First-principles data

O-site Cl dopant in amorphous InGaZnO (In/Ga/Zn = 1/3/6), average over sites, Fermi energy at the conduction band bottom, with respect to ½Cl2 and ½O2 / hybrid DFT (HSE06) (remark: a learned potential made the glass; not checked against measurements; some of its traps are shallow in r2SCAN, and may ionise in a larger cell) / formation energy in charge state -1 2.53 eV
Cl interstitial in 2:1:1 (In:Ga:Zn) amorphous In-Ga-Zn oxide, at a site where it rests at charge -1 as a chloride ion, with Cl bonded to In at 2.62 Å, In at 2.65 Å, In at 2.77 Å, In at 2.96 Å, In at 2.97 Å, Fermi level at the conduction band minimum, against ½Cl2 / hybrid DFT (HSE06) (remark: a learned potential made the glass; not checked against measurements; one site in one model) / formation energy in charge state -1 -0.11 eV
CH3CH2CHC adsorbate on Ru(0001) / r2SCAN+rVV10//rev-vdW-DF2 (remark: the same calculation in rev-vdW-DF2 missed its lab check) / formation energy relative to CH4(g) and H2(g) 2.49 eV
F at an interstitial site in amorphous Ga-Zn oxide (Ga:Zn = 5:1 at. ratio), fluoride site at q = -1, F–Ga bond lengths 1.94 and 2.02 Å, Fermi level at the CBM, referenced to ½F2 / DFT (r2SCAN) (remark: a learned potential made the glass; not checked against measurements; one site in one model) / formation energy in charge state -1 -3.68 eV